Cd3Zn3Se5Te (No. 156) by HSE06 => calculated widest gap near the Fermi level 1.386 eV, calculated gap between filled and empty levels 1.386 eV
HgS4Zn3 (Pmn21, no. 31), B substituting for Zn (site 1 of 2), 16.7% B-doped by HSE06 => calculated widest gap near the Fermi level 1.659 eV, calculated gap between filled and empty levels 0.000 eV
In4Ga3AlP8 (Pm), neutral Ga vacancy (site 2 of 3), 32-atom cell by LDA (remark: doubtful) => calculated widest gap near the Fermi level 0.596 eV
Rb2ReFCl5 (No. 107), V_Rb (q = 0), 36-atom cell by HSE06 => calculated widest gap near the Fermi level 2.155 eV, calculated gap between filled and empty levels 0.000 eV, net spin moment of the cell 11 μB, largest spin moment on one atom 1.569 μB
BaTiO3 (Amm2), Er substituting for Ti, 1 in 8 by DD-RSH-CAM (remark: doubtful) => calculated widest gap near the Fermi level 4.865 eV [expt.: undoped BaTiO3 (perovskite, P4mm): band gap = 3.3 eV (approximate)]
Ba5Cr5O14 (No. 164), Ta_Cr (site 3 of 3), 1 in 5 by HSE06 (remark: not the ground state; doubtful: the run may have ended in a false, metastable or unconverged electronic or spin state) => calculated widest gap near the Fermi level 2.631 eV, calculated gap between filled and empty levels 2.631 eV, net spin moment of the cell 9 μB
ordered Cd0.75Hg0.25Se (No. 31), Au_Hg, 1 in 4 by HSE06 => calculated widest gap near the Fermi level 0.870 eV, calculated gap between filled and empty levels 0.000 eV
yttrium iodide, V_Y (q = 0) in a sheet, 32-atom cell by GGA-PBEsol => calculated widest gap near the Fermi level 1.107 eV, calculated gap between filled and empty levels 0.000 eV